When SrMo2S6 [C2/m] is calculated with r2SCAN (remark: doubtful), the hole mass (harmonic mean over directions) is 0.618 m_e.

When hexagonal Zn2WMoN4 [P-6m2] is calculated with TM (remark: doubtful: the gap is so narrow that the bands may be inverted), the hole mass (harmonic mean over directions) is 0.745 m_e.

When a sheet of NiO2 [P63mc] (2 layers) is calculated with r²SCAN+rVV10, the hole mass (harmonic mean over directions) is 2.864 m_e.

We ran mBEEF on triclinic K2Sb2STeSe2 [P1] and found that its hole mass (harmonic mean over directions) is 0.961 m_e.

When Ga3AlSb4 [Amm2] is calculated with PBEsol (remark: doubtful: the gap is so narrow that the bands may be inverted), the hole mass (harmonic mean over directions) is 0.048 m_e.

We ran LDA on an atomically thin sheet of rhombohedral ZrS2 [R-3m] (2 layers) and found that its hole mass (harmonic mean over directions) is 0.236 m_e.

We ran rev-vdW-DF2 on HfTiSnS6 [Cm] and found that its hole mass (harmonic mean over directions) is 0.747 m_e, its median energy of the optical transitions is 3.202 eV and its energy of mixing from HfSn2S6 and HfTi2S6 in the C2/m structure is 18.21 meV/atom.

When Zr6N6TeS2 [P-31m] is calculated with mBEEF, the hole mass (harmonic mean over directions) is 0.473 m_e.

When trigonal Ra4Mg4SbP3H4 [P3m1] is calculated with SOGGA, the hole mass (harmonic mean over directions) is 0.592 m_e and the energy of mixing from RaMgPH and RaMgSbH in the P3m1 structure is 7.914 meV/atom.

When an atomically thin sheet of rhombohedral HfSeH2 [R-3m] (1 layer) is calculated with r²SCAN+D3(BJ), the hole mass (harmonic mean over directions) is 0.483 m_e.

We ran PBEsol on cubic LiScIrSb [F-43m] and found that its hole mass (harmonic mean over directions) is 0.333 m_e, its shear modulus (Hill average) is 68.79 GPa, its Young's modulus (Hill average) is 175.8 GPa, its elastic constant C11 is 187.2 GPa and its elastic constant C12 is 104.1 GPa.

When orthorhombic ScAgSnS4 [Imma] is calculated with SOGGA11, the hole mass (harmonic mean over directions) is 0.585 m_e.

When triclinic Hg6As3PCl4 [P1] is calculated with r²SCAN+D3(BJ), the hole mass (harmonic mean over directions) is 0.295 m_e and the energy of mixing from Hg3As2Cl2 and Hg3P2Cl2 in the P-1 structure is 2.964 meV/atom.

We ran r2SCAN on monoclinic K2MgZrSe2S2 [P2/m] and found that its hole mass (harmonic mean over directions) is 0.717 m_e, its shear modulus (Hill average) is 28.08 GPa, its Young's modulus (Hill average) is 70.11 GPa, its energy of mixing from K2MgZrS4 and K2MgZrSe4 in the P2/m structure is 4.079 meV/atom, its Poisson's ratio (Hill average) is 0.248 and its longitudinal speed of sound in a polycrystal is 4.899 km/s.

We ran r²SCAN+D3(BJ) on monoclinic Sn3Se2S4 [Cm] and found that its hole mass (harmonic mean over directions) is 0.650 m_e and its energy of mixing from SnS2 and SnSe2 in the R-3m structure is 7.940 meV/atom.

When monoclinic Cu2GeSeS2 [Cc] is calculated with HSE12s, the hole mass (harmonic mean over directions) is 0.386 m_e and the energy of mixing from Cu2GeSe3 and Cu2GeS3 in the Cc structure is 12.93 meV/atom.

We ran PBEsol on Zn7S3TeSe3 [Cm] and found that its hole mass (harmonic mean over directions) is 0.287 m_e and its energy of mixing from Zn7S3Te4 and Zn7S3Se4 in the Imm2 structure is 5.134 meV/atom.

When an atomically thin sheet of tetragonal Y2O2BrI [P4mm] (1 layer) is calculated with r²SCAN+D3(BJ)-ATM, the hole mass (harmonic mean over directions) is 0.499 m_e.

When an atomically thin sheet of orthorhombic ScInS3 [Cmc21] (1 layer) is calculated with rVV10, the hole mass (harmonic mean over directions) is 0.414 m_e.

We ran r²SCAN+rVV10 on cubic Rb2MnHgCl6 [Fm-3m] (remark: not the ground state; doubtful) and found that its hole mass (harmonic mean over directions) is 0.551 m_e.

When tetragonal YAgS2 [P-421m] is calculated with r2SCAN, the hole mass (harmonic mean over directions) is 0.674 m_e, the shear modulus (Hill average) is 32.65 GPa, the Young's modulus (Hill average) is 84.98 GPa, the elastic constant C11 is 111.2 GPa, the elastic constant C12 is 59.15 GPa and the elastic constant C13 is 50.73 GPa.

When monoclinic Sr2Pb4I5Br7 [Pm] is calculated with HSE06 (remark: doubtful), the hole mass (harmonic mean over directions) is 1.323 m_e.

When V2CdCl6 [C2/m] is calculated with rVV10 (remark: not the ground state; doubtful), the hole mass (harmonic mean over directions) is 5.305 m_e.

We ran r2SCAN on orthorhombic Ti3SnO8 [Immm] and found that its hole mass (harmonic mean over directions) is 1.946 m_e and its energy of mixing from SnO2 and TiO2 in the P42/mnm structure is 26.30 meV/atom.